When AuSbTe (space group C2/m, #12) is calculated with r2SCAN+D4, the density is 9.51 g/cm³, the energy above competing phases is 26 meV/atom and the states at Fermi level is 0.30 per eV per atom.

We ran PBEsol on Ga2SnO4 (space group Ama2, #40) and found that its density is 5.16 g/cm³.

We ran r2SCAN on CaNiSi3 (space group I4mm) and found that its density is 3.82 g/cm³, its energy above competing phases is 13 meV/atom, its cohesive energy is 4.64 eV/atom and its states at Fermi level is 0.27 per eV per atom.

We ran r2SCAN on Zr3InH (space group Pm-3m, #221) and found that its density is 7.18 g/cm³, its energy above competing phases is -14 meV/atom, its cohesive energy is 4.79 eV/atom and its states at Fermi level is 0.68 per eV per atom.

We ran r2SCAN on PaGa3 (space group I4/mmm, #139) and found that its density is 9.24 g/cm³, its cohesive energy is 3.92 eV/atom and its states at Fermi level is 0.799 per eV per atom.

We ran r2SCAN on Ti2MoZnC2 (space group P-3m1, #164) and found that its density is 6.33 g/cm³, its energy above competing phases is 89 meV/atom, its cohesive energy is 5.86 eV/atom and its states at Fermi level is 0.41 per eV per atom.

We ran PBE on YCuOTe (space group P4/nmm, #129) and found that its density is 6.50 g/cm³, its energy above competing phases is 44 meV/atom and its cohesive energy is 5.13 eV/atom.

When CaCN2 (space group P6_3/mmc, #194) is calculated with PBEsol, the density is 2.33 g/cm³. As measured, CaCN2 (R-3m) has a density of 2.29 g/cm³ (given as specific gravity).

We ran r2SCAN on LuSnGe (space group Cmcm) and found that its density is 9.05 g/cm³, its energy above competing phases is 23 meV/atom, its cohesive energy is 4.38 eV/atom and its states at Fermi level is 0.37 per eV per atom.

We ran rev-vdW-DF2 on AuBrCl2 (space group C2/m, #12) and found that its density is 5.09 g/cm³.

We ran r2SCAN on CaZn2Al2 (space group I4/mmm, #139) and found that its density is 3.93 g/cm³, its energy above competing phases is -38 meV/atom, its cohesive energy is 2.78 eV/atom and its states at Fermi level is 0.34 per eV per atom.

We ran vdW-DF3-opt2 on AgCd2NbF6 (space group R-3, #148) (spin-unpolarized) and found that its density is 5.74 g/cm³ and its states at Fermi level is 0.089 per eV per atom.

We ran r2SCAN on TaWRh2Si2 (space group P2_1/m, #11) and found that its density is 12.25 g/cm³, its energy above competing phases is 64 meV/atom, its cohesive energy is 6.69 eV/atom and its states at Fermi level is 0.45 per eV per atom.

When NaVTeO6 (space group P3, #143) is calculated with r2SCAN+rVV10, the density is 4.45 g/cm³, the energy above competing phases is 40 meV/atom and the cohesive energy is 4.67 eV/atom.

We ran r2SCAN on RaSn3 (space group P6_3/mmc, #194) and found that its density is 7.07 g/cm³, its cohesive energy is 3.24 eV/atom and its states at Fermi level is 0.436 per eV per atom.

When Au2SO3 (space group R-3) is calculated with r2SCAN, the density is 6.53 g/cm³, the energy above competing phases is 243 meV/atom and the cohesive energy is 3.56 eV/atom.